Formula & Space group & Case & Functional & Remark & Formation energy [eV] \\
\hline
tetragonal W$_2$B (tungsten hemiboride) & I4/mcm & neutral $\mathrm{N_{i}}$ center, supercell size: 24 atoms, chemical potential limit: B-rich & GGA-PBEsol & - & 2.14 \\
orthorhombic AgTaS$_3$ & Cmcm & neutral $\mathrm{Ta_{Ag}}$ center, relative to the pure elements, supercell of 30 atoms & PET-MAD-S 1.6 (machine-learned potential) & doubtful & 1.23 \\
monoclinic ordered Sn$_{0.25}$Si$_{0.25}$Ge$_{0.5}$ & Pm & neutral $\mathrm{Li_{i}}$ center, relative to the pure elements, supercell of 24 atoms & GGA-PBEsol & - & -0.14 \\
KMgP & Cmme & neutral Cu interstitial, under -4.5% of biaxial strain in the (110) plane (on the ordered crystal's own axes), 24-atom cell, from the pure elements & r²SCAN & doubtful: it includes the strain energy of another functional's geometry & 2.90 \\
Zr2Ga & I4/mcm & neutral Zr-on-Ga antisite, 24-atom cell, Zr-rich & GGA-PBEsol & - & 0.58 \\
hexagonal Mg$_2$Ti$_3$O$_8$ & P6$_3$mc & neutral $\mathrm{Vac_{Mg}}$ center (6-fold site), relative to the pure elements, supercell of 26 atoms & GGA-PBE & doubtful: it includes the strain energy of another functional's geometry & 9.31 \\
rhombohedral SrZrAs$_2$ & R-3m & neutral $\mathrm{Vac_{Zr}}$ center, relative to the pure elements, supercell of 28 atoms & PET-OMAD-S (machine-learned potential) & - & 6.23 \\
WMoS2Te2 & P-6m2 & neutral S vacancy, 24-atom cell, from the pure elements & LDA & doubtful: it includes the strain energy of another functional's geometry & 3.74 \\
trigonal InGa$_2$Al$_3$N$_6$ & P3m1 & neutral $\mathrm{Vac_{Al}}$ center (site 2 of 3), relative to the pure elements, supercell of 36 atoms & GGA-PBE & - & 8.29 \\
hexagonal NbW$_3$Se$_8$ & P-6m2 & neutral $\mathrm{Vac_{W}}$ center (site 2 of 2), relative to the pure elements, supercell of 36 atoms & LDA & doubtful: it includes the strain energy of another functional's geometry & 5.13 \\
tetragonal LiAlO$_2$ (lithium metaaluminate) & P4$_1$2$_1$2 & neutral $\mathrm{Al_{i}}$ center, relative to the pure elements, supercell of 32 atoms & MACE-MPA-0 (machine-learned potential) & - & 4.32 \\
marcasite iron disulphide & - & neutral $\mathrm{Vac_{S}}$ center, supercell size: 24 atoms, chemical potential limit: Fe-rich & GGA-PBEsol & - & 2.36 \\
trigonal Cd$_2$MgS$_3$ & P3m1 & neutral $\mathrm{Vac_{Mg}}$ center, relative to the pure elements, supercell of 24 atoms & r²SCAN & doubtful: it includes the strain energy of another functional's geometry & 6.24 \\
tetragonal YPt$_2$Si$_2$ & P4/nmm & neutral $\mathrm{Vac_{Pt}}$ center (5-fold site), relative to the pure elements, supercell of 30 atoms & SevenNet-0 (machine-learned potential) & - & 2.45 \\
Sc3C2F & P-3m1 & neutral C vacancy, 24-atom cell, from the pure elements & r²SCAN & - & 2.26 \\
cubic ZrCoBi & F-43m & neutral $\mathrm{Zr_{Co}}$ center, relative to the pure elements, supercell of 24 atoms & GGA-PBE & doubtful & 5.21 \\
CeOS & P3m1 & neutral O vacancy (site 2 of 3), 36-atom cell, from the pure elements & SevenNet-l3i5+D3(BJ) (machine-learned potential) & - & 5.09 \\
HfN & P63/mmc & neutral O interstitial, 36-atom cell, Hf-rich & GGA-PBEsol & - & -0.62 \\
Cu3Au-type TiZn$_3$ & - & neutral $\mathrm{Vac_{Zn}}$ center, supercell size: 32 atoms, chemical potential limit: Ti-rich & PET-OMAD-S (machine-learned potential) & - & 1.44 \\
monoclinic ordered Ge$_{1.5}$Si$_{1.5}$N$_4$ & C2 & neutral $\mathrm{Vac_{N}}$ center (site 1 of 4), relative to the pure elements, supercell of 28 atoms & GGA-PBE & doubtful & 3.03 \\
K2TaNbO6 & Fm-3m & neutral Ta-on-Nb antisite, 40-atom cell, from the pure elements & SevenNet-0 (machine-learned potential) & - & -1.17 \\
orthorhombic TiTaAl$_6$ & Cmmm & neutral $\mathrm{Vac_{Al}}$ center (site 2 of 3), +1.5% equibiaxial strain parallel to (001) ({110} of the underlying tetragonal lattice), 32-atom simulation cell, pure elements as reservoirs & LDA & - & 2.80 \\
In5NP2As2 & Cm & neutral In vacancy (site 2 of 5), 30-atom cell, from the pure elements & GGA-PBEsol & - & 2.83 \\
ZrSnSe$_4$ & - & neutral $\mathrm{Se_{Sn}}$ center in a sheet, relative to the pure elements, supercell of 36 atoms & PW91 & doubtful: it includes the strain energy of another functional's geometry & 1.61 \\